Q: What does r²SCAN+D4 give for a neutral Ga vacancy in InGaAlP3 in P21 (24-atom cell, from the pure elements)?
A: The formation energy is 4.82 eV.

Task: estimate the hybrid DFT (HSE06) result for a neutral vacant phosphorus site (site 1 of 3) in ordered InP0.375As0.625 in R3m, rhombohedral (48-atom cell, from the pure elements) (remark: doubtful: it includes the strain energy of another functional's geometry).
Answer: formation energy 2.97 eV

Q: What does hybrid DFT (HSE06) give for a neutral vacant magnesium site in Mg2BaP2 in I4/mmm, tetragonal (45-atom cell, from the pure elements) (remark: doubtful: it includes the strain energy of another functional's geometry)?
A: The formation energy is 3.77 eV.

Q: What does vdW-DF2 give for a neutral sulfur-on-tin antisite defect in SnPbS2 in P-1, triclinic (32-atom cell, from the pure elements) (remark: doubtful: it includes the strain energy of another functional's geometry)?
A: The formation energy is 2.35 eV.

Task: estimate the r²SCAN+rVV10 result for a neutral vacant sulfur site in CoTi6S2 in P31m, trigonal (27-atom cell, from the pure elements).
Answer: formation energy 5.42 eV

Q: What does rVV10 give for a neutral selenium-on-tellurium antisite defect in PtZrSe2Te2 in P-3m1, trigonal (24-atom cell, from the pure elements)?
A: The formation energy is -0.05 eV.

Q: What does r²SCAN+SOC give for a neutral vacant scandium site in ZrSc6S8 in Fm-3m, cubic (30-atom cell, from the pure elements) (remark: doubtful: it includes the strain energy of another functional's geometry)?
A: The formation energy is 1.74 eV.

Task: estimate the MACE-MPA-0 (machine-learned potential) result for a neutral gold-on-magnesium antisite defect in AuPd9Mg2 in P4/mmm, tetragonal (24-atom cell, from the pure elements).
Answer: formation energy 1.61 eV

Q: What does rev-vdW-DF2 give for a neutral Mg vacancy in CaMg4Au2 in P42/mnm (28-atom cell, from the pure elements) (remark: doubtful: it includes the strain energy of another functional's geometry)?
A: The formation energy is 1.23 eV.

Task: estimate the DFT (r2SCAN) result for a neutral vacant manganese site in RuMn2C6N6 in P-31m, trigonal (30-atom cell, from the pure elements).
Answer: formation energy 3.87 eV

Task: estimate the r²SCAN+SOC result for a neutral Pt vacancy in ZrPtPd2 in P4/mmm (32-atom cell, from the pure elements).
Answer: formation energy 2.70 eV

Q: What does hybrid DFT (HSE06) give for a neutral vacant tellurium site (next to 4 Mg) in Cd3Mg2Se2Te3 in Imm2, orthorhombic (30-atom cell, from the pure elements) (remark: doubtful: it includes the strain energy of another functional's geometry)?
A: The formation energy is 3.86 eV.

Task: estimate the DFT-PBEsol result for a neutral Cd vacancy (next to 2 S and 4 Se) in Cd2SSe in P-1 (36-atom cell, from the pure elements).
Answer: formation energy 1.99 eV

Q: What does WC give for a neutral vacant chlorine site in potassium dichloroiodate in C2/c, monoclinic (32-atom cell, from the pure elements) (remark: doubtful: it includes the strain energy of another functional's geometry)?
A: The formation energy is 1.80 eV.

Task: estimate the SevenNet-0 (machine-learned potential) result for a neutral Sr interstitial in Sr2GeO4 in I4/mmm (35-atom cell, from the pure elements) (remark: doubtful).
Answer: formation energy 3.11 eV

Q: What does DFT (r2SCAN) give for a neutral vacant antimony site (next to 3 Pt and 1 Sb) in Pt3MnSb8 in R-3, rhombohedral (24-atom cell, from the pure elements) (remark: not the ground state)?
A: The formation energy is 2.70 eV.